Calculated properties

SiH2Cl2/W(110), clean surface, coverage 0.88 per nm², reacted: split into SiH2 (on W) and 2 × Cl (on W), 2 Si-Cl bonds opened | vdW-DF2 (remark: the same calculation in r2SCAN+rVV10 missed its lab check; other products may be lower) | adsorption energy of the reacted state relative to the gas-phase molecule (negative if exothermic) -2.79 eV